- Ba3SrMg2P3Cl3 in #8: GGA-PBEsol (remark: doubtful: the cell and its end members may not have kept one structure) ΔH_mix relative to Ba4Mg2P3Cl3 (C2/m) and Sr4Mg2P3Cl3 (C2/m) -6.165 meV atom⁻¹
- Ba2Sr2Mg2P3Cl3 in Cm: WC (remark: doubtful: it includes the strain energy of another functional's geometry) ΔH_mix relative to Ba4Mg2P3Cl3 (C2/m) and Sr4Mg2P3Cl3 (C2/m) 1.844 meV atom⁻¹